Simulation summary

crystal & case & theory & remark & result \\
\hline
α-cristobalite SiO2(101) terminated by 4.9 non-geminal single silanol groups per nm² & reaction O-Ni(C5H5)* + NH3 → O-Ni(NH2)* + CpH (co-reactant's ligand exchange; following O-H* + NiCp2 → O-Ni(C5H5)* + CpH; the grafted Ni is bonded to one O of the surface), 1.63 nm² supercell & RPBE//r2SCAN+rVV10 & r2SCAN+rVV10 missed its lab check on barriers & activation barrier (from the adsorbed state) 2.24 eV; transition-state energy (relative to the separated reactants) 1.81 eV; reverse barrier (from the adsorbed products) 0.67 eV; overall barrier (largest rise from any state to a later one, desorption included) 2.24 eV \\
otherwise clean GaAs(001)-c(4×4)α & reaction AsH2C(CH3)3(g) + CH3* → AsHC(CH3)3* + CH4(g) (exchange with a surface group; the molecule's H atom bonds to the surface group's C atom, and the rest of the molecule stays on the surface) at a surface Ga atom, neighbouring As with an attached H, centre dimer of its block, surface cell of 1.28 nm² & r2SCAN+rVV10 & not checked against measurements & activation barrier (from the adsorbed state) 1.54 eV; transition-state energy (relative to the separated reactants) 0.59 eV; reverse barrier (from the adsorbed products) 0.94 eV \\